Simulation summary

| Formula | Case | Theory | Remark | Width of a shear domain wall in the Frenkel–Kontorova model [nm] |
|---|---|---|---|---|
| α-In<sub>2</sub>Se<sub>3</sub> bilayer with outward-facing fourfold-coordinated sides along the AbBcA BaCcB → AbBcA CbAaC sliding path | biaxial strain of -2%, stacking sequence read from the bottom up, capital letters denote anions | optB86b-vdW | the same calculation in r2SCAN+rVV10 missed its lab check; a layer's own planes slip at some shifts, so it may keep its form only by symmetry; sensitive to the choice of valence shells | 3.33 |
| parallel-aligned BN homobilayer undergoing in-plane interlayer translation from Ab Bc to Ab Ca registry | biaxial strain of -4%, stacking sequence read from the bottom up, capital letters denote anions | r2SCAN+rVV10 | this method missed its lab check | 7.19 |
| R-type H-MoTe<sub>2</sub> homobilayer undergoing interlayer translation from AbA BcB to AbA CaC registry | layers pressed together at 4 GPa, registry given from bottom to top, anions as capital letters | rev-vdW-DF2 | the same calculation in r2SCAN+rVV10 missed its lab check; sensitive to the choice of valence shells | 1.99 |
| parallel bilayer InSe sliding from the AbbA BccB to the AbbA CaaC configuration | layers pressed together at 4 GPa, registry given from bottom to top, anions as capital letters | optB86b-vdW | the same calculation in r2SCAN+rVV10 missed its lab check; sensitive to the choice of valence shells | 1.83 |
| parallel bilayer GaSe sliding from the AbbA BccB to the AbbA CaaC configuration | stacking listed bottom to top, anions in uppercase | DFT-LDA | the same calculation in r2SCAN+rVV10 missed its lab check | 4.24 |
| parallel-oriented WS<sub>2</sub> bilayer during a lateral shift of its top layer from AbA BcB to AbA CaC stacking | biaxial strain of -4%, stacking sequence read from the bottom up, capital letters denote anions | r2SCAN+rVV10 | this method missed its lab check | 5.29 |
| parallel bilayer GaS sliding from the AbbA BccB to the AbbA CaaC configuration | stacking listed bottom to top, anions in uppercase | DFT-LDA | the same calculation in r2SCAN+rVV10 missed its lab check | 4.34 |
| bilayer HfS<sub>2</sub> in antiparallel alignment as it slides from the AbC AcB to the AbC BaC configuration | layers pressed together at 4 GPa, registry given from bottom to top, anions as capital letters | DFT-LDA | the same calculation in r2SCAN+rVV10 missed its lab check | 2.89 |
| an antiparallel bilayer of SnS2 sliding from AbC AcB to AbC BaC stacking | at +4% biaxial strain, sites lettered from the bottom, anions in capitals | optB86b-vdW | the same calculation in r2SCAN+rVV10 missed its lab check; sensitive to the choice of valence shells | 2.77 |
| bilayer PtSe<sub>2</sub> in antiparallel alignment as it slides from the AbC AcB to the AbC BaC configuration | biaxial strain of -2%, stacking sequence read from the bottom up, capital letters denote anions | optB86b-vdW | the same calculation in r2SCAN+rVV10 missed its lab check; sensitive to the choice of valence shells | 2.74 |
| bilayer of α-In2Se3-type Ga2S3 (fourfold side down) on α-In2Se3-type Ga2S3 (fourfold side up) sliding from AcBbA BcCaB to AcBbA CaAbC stacking | stacking listed bottom to top, anions in uppercase | rev-vdW-DF2 | the same calculation in r2SCAN+rVV10 missed its lab check; sensitive to the choice of valence shells | 4.06 |
| an antiparallel bilayer of PtS2 sliding from AbC AcB to AbC BaC stacking | at -2% biaxial strain, sites lettered from the bottom, anions in capitals | optB86b-vdW | the same calculation in r2SCAN+rVV10 missed its lab check; sensitive to the choice of valence shells | 3.03 |